First-principles data

Experiment gives Bi4Ge3O12 (I-43d) a = 10.527 Å (eulytite type).
Task: estimate the PBE0 result for Bi4Ge3O12 [I-43d].
Answer: unit-cell edge length a 10.601 Å